Calculated properties

With BLYP, we obtain for Cd3ZnS4 in Cm a harmonic mean of the directional hole effective masses of 0.351 m₀.
With r²SCAN, we obtain for CdBe2Se2S in #9 a harmonic mean of the directional hole effective masses of 0.506 m₀ and a mixing energy relative to CdBe2S3 and CdBe2Se3 in the Cc structure of 6.503 meV per atom.
Calculations on Pb3Sn2Se4Te in #160 with r2SCAN+rVV10 yield a harmonic mean of the directional hole effective masses of 0.119 m₀.
Calculations on a sheet of Th2S2SeH2 in R-3m (1 layer) with r2SCAN+rVV10 yield a harmonic mean of the directional hole effective masses of 0.971 m₀.